We ran harmonic transition-state theory on rev-vdW-DF2 on Al(C2H5)2* + TaF5* → Al(C2H5)2F* + TaF4* on Al3Ta(110) (Al termination) (remark: this method missed its lab check on barriers) and found that its log10 of the forward rate constant in s⁻¹ at 200 °C, per site at unit coverages is 11.9, its log10 of the forward rate constant in s⁻¹ at 300 °C, per site at unit coverages is 11.9, its log10 of the forward rate constant in s⁻¹ at 400 °C, per site at unit coverages is 11.9 and its log10 kb (s⁻¹ per site, unit coverages) at 300 °C is 5.3.
We ran rev-vdW-DF2 on an ordered monolayer of the phosphonic acid C12H11O3P (R-PO(OH)2 → RPO3H* + ½ H2, R = biphenyl-4-yl) on bare Cu(100) (5.26 molecules per nm², 2 per cell) (remark: this kind of calculation missed its lab check; a proton has passed between the heads, so the equation gives their average form) and found that its molecular layer thickness, taken as the vertical distance from the uncoated surface's top atom to the layer's top atom, H not counted is 11.5 Å.
When AlH(N(CH3)2)* → AlH* + N(CH3)2* on the Mo(110) surface is calculated with harmonic transition-state theory on rev-vdW-DF2 (remark: this method missed its lab check on barriers; a bond is so stretched that an adsorbate may be little more than its pieces; the barrier may be far too high, as the path may not begin at the reactant's lowest pose), the lg(k_fwd/s⁻¹) at 200 °C is 6.9, the lg(k_fwd/s⁻¹) at 300 °C is 8.0 and the lg(k_fwd/s⁻¹) at 400 °C is 8.7.
When an isolated slab of 4 cation layers cleaved from bulk rutile TiO2 (P42/mnm) along the (110) plane (-2% equibiaxial strain, adsorbate-free) is calculated with PBEsol on r2SCAN+rVV10 geometries (remark: not checked against measurements), the E_surf (mean of both faces, relative to the equally strained crystal) is 0.44 J m⁻² and the abs. face-to-face vacuum-level offset is 0.00 eV.
We ran PBE0-D3(BJ)//ωB97X-D3(BJ) on gas-phase negative ion formation via e⁻ + CHBr3 → CBr3 + H⁻ (remark: not checked against measurements) and found that its thermochemical threshold Eth(0 K) is 3.20 eV.
When polar orthorhombic (Pca21) Hf0.5Zr0.5O2 with Y on 6.25% of the cation sites and compensating vacancies on 1.56% of the O sites ((001) film, biaxial strain ε = 0%, one quasi-random cation arrangement in a Hf15Zr15Y2O63 cell) is calculated with r2SCAN meta-GGA (remark: not checked against measurements), the average clamped static dielectric constant is 23.6, the through-thickness static dielectric constant at fixed strain is 25.3, the mean electronic dielectric constant is 4.79, the clamped static relative permittivity along a (long axis) is 20.3, the strain-clamped static dielectric constant εbb is 25.0 and the clamped static relative permittivity along the polar axis c is 25.3.
We ran rev-vdW-DF2//r2SCAN+rVV10 on the reaction NH2* + ethanedithiol → C2H5S2* + NH3 (ethanedithiol = 1,2-ethanedithiol) on a-Si3N4 slab terminated by NH2 (4.3 nm⁻²) and NH (4.3 nm⁻²) (1.16 nm² supercell) (remark: not checked against measurements; its edge-sharing tetrahedra may be unusually reactive; one patch of a glass that a learned potential made; the slab has a lower form) and found that its reaction energy including product desorption, relative to the separated reactants is -0.23 eV.
We ran r2SCAN with a full core hole on an O atom (of a hydroxyl; neighbours Ga at 1.88 Å (which has 4 O), Ga at 1.99 Å (5 O); H at 0.983 Å; 0.98 Å from the defect) at interstitial H (charge +1; as a hydroxyl; nearest metals Ga at 2.4 Å, Ga at 2.5 Å, Ga at 2.7 Å, Ga at 3.1 Å and Ga at 3.3 Å) in a-Ga2O3 (broadened by 1 eV, energy scale aligned to the experimental peak of ZnO) (remark: not checked against measurements; a learned potential made the glass; includes a lasting rearrangement of the glass) and found that its cross section at the 1st of 3 maxima in the O K-edge NEXAFS spectrum is 1.55 Mb, its X-ray absorption cross-section σ at the 2nd of 3 O K-edge peaks is 1.02 Mb and its peak absorption cross section σ_peak at the oxygen K edge (3rd peak out of 3) is 0.85 Mb.
When the gas-phase ion-pair formation e⁻ + LaCl2(NMe2) → LaCl(NMe2)⁺ + Cl⁻ + e⁻ is calculated with r2SCAN-D4//ωB97X-D3(BJ) (remark: not checked against measurements), the thermochemical threshold Eth(0 K) is 6.88 eV.
We ran rev-vdW-DF2//r2SCAN+rVV10 on the reaction MoOF4 → MoF4* + O* at a full inhibitor layer of acetylacetone (enol) (bound by Hacac → C5H7O2* + ½ H2; 2.7 per nm²) on clean W(110) (1.48 nm² supercell) (remark: not checked against measurements; from a constrained structure, not a true saddle) and found that its apparent activation energy relative to the separated reactants is 0.81 eV and its ΔETS, inhibited minus uninhibited surface, each at its best site is 4.39 eV.
We ran r2SCAN meta-GGA on O at the Mo(110)/N-terminated wurtzite AlN(000-1) coincidence interface (areal solute density 1/0.84 nm⁻², commensurate 6:5 surface cells, θ = 19.5°, ε(AlN) = 1.4%, -0.6%) (remark: not checked against measurements; an idealized interface, with no sites tried inside the AlN; a lower, rearranged form isn't counted) and found that its lowest segregation energy, referenced to an interstitial site in bulk Mo (negative values favour segregation) is -2.23 eV.
When a C-on-Si antisite defect paired with substitutional Ge on the Si site (CSi–GeSi) in 4H-SiC in P63mc (4H polytype, charge 0, Cs symmetry, local vibrational mode: the 3rd highest of 4, in a phonon gap) is calculated with r2SCAN meta-GGA, the fraction of the mode's kinetic energy on one C atom 1.68 Å from the defect C (larger fraction of 2 such atoms) is 0.34, the squared amplitude of the mode's normalized mass-weighted eigenvector on one C atom 1.69 Å from the defect's C is 0.23, the KE(defect C)/KE(mode) is 0.13, the kinetic energy distribution (KED) fraction of the mode for C at 1.68 Å from the defect C (lower-share atom of 2) is 0.02 and the squared amplitude of the mode's normalized mass-weighted eigenvector on one C atom 1.66 Å from the defect's C is 0.02.
When an O atom (bonded to 2 In and 1 Ga; to 2 In, 1 Ga and 1 Zn without the defect; 3.05 Å from the defect) at interstitial H (charge +1; as a hydroxyl; nearest metals Ga at 2.5 Å, Ga at 2.6 Å, In at 2.9 Å, In at 3.3 Å and Zn at 3.5 Å) in amorphous In-Ga-Zn-O (In:Ga:Zn = 1:3:2) is calculated with r2SCAN meta-GGA (remark: not checked against measurements; a learned potential made the glass; without the cell's charged background, about 0.2 eV higher per unit of positive charge; with the core hole its sign may differ), the initial-state O 1s binding energy relative to the average for oxygen in the defect-free film is -0.08 eV and the initial-state chemical shift of the O 1s XPS binding energy from the same atom's defect-free value is -0.05 eV.
When polar orthorhombic (Pca21) ZrO2 with Be on 6.25% of the cation sites and compensating vacancies on 3.12% of the O sites (zero pressure, one Zr30Be2O62 SQS) is calculated with r2SCAN+rVV10, the Bader charge of Be (average) is 1.75 e, the Bader charge of Zr (average) is 2.69 e and the Bader charge of O (average) is -1.36 e.
We ran r2SCAN+rVV10//rev-vdW-DF2 on the transformation of surface-bound Ti(NH3)Cl into surface-bound Ti(HCl)(NH2) on the nitrogen/titanium-terminated (100) face of TiN (remark: this method puts whole depositions too far uphill) and found that its ΔrE for separately adsorbed species is 1.70 eV.
When the step in which adsorbed Ru(C2H5) and adsorbed O react to give adsorbed Ru(C2H4) and adsorbed OH on Ru(0001) is calculated with optB88-vdW//rev-vdW-DF2 (remark: this method puts whole depositions too far uphill), the ΔrE for separately adsorbed species is 0.51 eV.
When an excess Zn atom in non-crystalline Si4O5N2 (q = +1, EF = Eg/2 above the VBM, average of the lowest-energy sites of all cells) is calculated with r2SCAN meta-GGA (remark: not checked against measurements; a learned potential made the glass; charge or spin leaves the guest in some cells), the E_sol (ref. bulk Zn) is 1.26 eV and the solution energy relative to a free Zn atom is -0.22 eV.
When t-phase Hf0.5Zr0.5O2 (P42/nmc) with 6.25% Lu (cation-site basis) and 1.56% compensating O vacancies (O-site basis) (zero pressure, one Hf15Zr15Lu2O63 SQS) is calculated with DFT-LDA (remark: not checked against measurements), the mean electronic dielectric constant is 5.35.
We ran HSE06 ΔSCF on an O atom (bonded to 2 Si at 1.61 to 1.65 Å with an angle of 138°; 3.4 Å from the defect's centre; 0.8 Å into the amorphous SiO2 from the Si/SiO2 interface at the channel's lower face) at a Si dangling bond (backed by three Si) (charge 0; spin moment 1 μB; 0.7 Å into the Si from the Si/SiO2 interface at the channel's lower face) in a stack of Al2O3/SiO2 on Si(001) (remark: atoms' shifts narrowly missed their lab check; one small model of the interface; the mean of any spin-split line) and found that its O 1s core-level shift relative to the mean binding energy inside the defect-free amorphous SiO2 on the channel's upper face is -1.07 eV.
We ran HSE06 on r2SCAN geometries on an O atom (bonded to 1 In and 3 Zn; 2.82 Å from the defect) at interstitial H (charge -1; as H on metal; nearest metals Zn at 1.7 Å, In at 1.9 Å, Ga at 2.9 Å, In at 3.1 Å and Ga at 3.5 Å) in amorphous InGaZnO4 (cooled at 270 K/ps) (remark: such values missed their lab check; a learned potential made the glass; usually not the lowest form at this charge; includes a lasting rearrangement of the glass) and found that its ¹⁷O quadrupole coupling C_Q (eQV_zz/h) is -1.54 MHz.
We ran GGA-PBEsol on the band of the Si-Si stretch of SiH3 bonded to Si (mixed with the motion of the slab's own bonds; one mode per cell) at the reacting site after the step SiH4(g) → SiH3* + H* (at the two atoms of one dimer (bare Si and bare Si)) on clean Si(001)-2×1 (2.4 nm² cell) (remark: not checked against measurements; the product may have lower forms; rough, from few k-points) and found that its IR band intensity per simulation cell (sum over both field directions parallel to the surface) is 0.5 km/mol.
When an O atom (bonded to 4 Zn; 3.97 Å from the defect) at an O vacancy (charge +2; the missing O was bonded to 4 Zn; nearest metals Zn at 2.1 Å, Zn at 2.5 Å, Zn at 2.6 Å, Zn at 2.7 Å and Zn at 3.7 Å) in amorphous indium-zinc oxide (1:5 In:Zn) is calculated with HSE06 on r2SCAN geometries (remark: such values missed their lab check; a learned potential made the glass; includes a lasting rearrangement of the glass), the ¹⁷O quadrupole coupling C_Q (eQV_zz/h) is 2.67 MHz.
When gaseous Pd(OAc)⁺ (singlet, cation of: (acetato)palladium) is calculated with ωB97X-D3(BJ), the zero-point vibrational energy is 1.383 eV, the lowest harmonic vibrational wavenumber is 37 1/cm and the maximum harmonic wavenumber ν̃_max is 3192 1/cm.
When monoclinic (P21/c) Hf0.5Zr0.5O2 with Y on 6.25% and Ge on 3.12% of cation sites and compensating vacancies on 1.56% of O sites (zero pressure, one Zr15Hf14Y2GeO63 SQS) is calculated with DFT-LDA (remark: not checked against measurements), the relative energy (polar Pca2_1 phase = 0) is -29.2 meV per formula unit.